DFT results

When ordered VSi<sub>0.25</sub>Ge<sub>0.75</sub> (No. 146) is calculated with LAK, the calculated band gap E<sub>g</sub> is 0.00 eV. We ran DFT (r2SCAN) on Ir<sub>6</sub>Cu<sub>3</sub>Mg<sub>2</sub>Zn (No. 35) and found that its density is 14.37 g/cm3, its mean nearest-neighbor separation is 2.650 angstrom, its cell parameter a is 3.869 angstrom, its b lattice parameter is 11.59 angstrom, its unit-cell parameter c is 7.511 angstrom and its mean bond length at the Zn site for 12-fold coordination is 2.721 angstrom. We ran SevenNet-0 (machine-learned potential) on ScMgPt2Al (I-4m2) (remark: without LO-TO splitting) and found that its maximum zone-center phonon frequency (no LO-TO splitting) is 375 1/cm. When In<sub>3</sub>GaAl<sub>2</sub>Sb<sub>6</sub> (No. 115) is calculated with DFT (r2SCAN), the ΔE<sub>f</sub> is -0.24 eV atom⁻¹.